Lead on the zirconium site in Zr3O (#182) (1 in 18) was studied in r2SCAN, where its substitution energy E_sub equals 0.95 eV.

Phosphorus on the carbon site (site 6 of 6) in GeSi3C3Sn (#1) (1 in 12) was studied in HSE06, where its substitution energy E_sub equals 0.09 eV.

Yttrium on the zirconium site in rock-salt zirconium(III) nitride (#225) (1 in 16) was studied in SevenNet-0 (machine-learned potential), where its substitution energy E_sub equals 0.07 eV.

Within SevenNet-l3i5+D3(BJ) (machine-learned potential), Te substituting for Se in Bi2O2Se (I4/mmm) (1 in 5) is found to have a substitution energy E_sub of 0.41 eV.

Zn substituting for Ga in GaAl3As2Sb2 (P-4m2) (1 in 4) was studied in r²SCAN-L (remark: doubtful: it includes the strain energy of another functional's geometry), where its substitution energy E_sub equals 0.51 eV.

Within rVV10, phosphorus on the tellurium site (site 3 of 3) in Pt3SnS5Te3 (#1) (1 in 6) is found to have a substitution energy E_sub of 0.51 eV.

Within r²SCAN+SOC, P substituting for Sb in In3AlAs3Sb (Pmm2) (1 in 4) (remark: doubtful: it includes the strain energy of another functional's geometry) is found to have a substitution energy E_sub of -0.53 eV.

Aluminum on the cadmium site (next to 1 S, 1 Se and 2 Te) in Cd4SSe2Te (#28) (1 in 16) was studied in PBEsol, where its substitution energy E_sub equals 0.21 eV.